Ti4HgPbC2 (space group P-6m2, hexagonal), +1% biaxial strain in the (11-20) plane by MACE-MPA-0 (machine-learned potential) -> strain energy per atom 2.429 meV per atom, average in-plane stress (tensile positive) 2.500 GPa
MnNiAl (space group P63/mmc, hexagonal), +1% uniaxial strain along [1-100] by PET-OMat-S (machine-learned potential) -> strain energy per atom 0.806 meV per atom, tension-positive uniaxial stress 2.043 GPa